Simulation summary

carbon atom replacing tin in a free-standing 1T-SnS<sub>2</sub> monolayer / hybrid DFT (HSE06) (remark: such values missed their lab check) / (2+/0) thermodynamic transition level above the valence band edge 0.86 eV / (2+/0) thermodynamic transition level below the conduction band edge 1.66 eV / ε(+2/0) − E<sub>vac</sub> -6.58 eV
cubic O<sub>3</sub>Sc<sub>2</sub>, carbon interstitial / G0W0 from r2SCAN + r2SCAN relaxation energies (remark: a lower state may be missing; the host's gap may be too narrow; not converged with the cell's size; not checked against measurements) / (2+/+) thermodynamic transition level above the valence band edge 3.43 eV / (+/0) thermodynamic transition level above the valence band edge 3.98 eV